{"formula": "periclase (MgO)", "case": "Al_Mg-N_O associate, charge +1, spin 1/2, about C2v symmetry, nucleus: Mg with 5 O at 2.05 to 2.13 Å and 1 N at 2.16 Å, 2.16 Å from the atom with the most spin, mean of 4 alike", "xc": "DD-PBE0 on HSE06 geometries", "remark": "the isotropic part lacks core polarization", "²⁵Mg Fermi contact term a_iso [MHz]": -1.13, "axial component b of the ²⁵Mg hyperfine tensor (A∥ = A_iso + 2b) [MHz]": -1.10}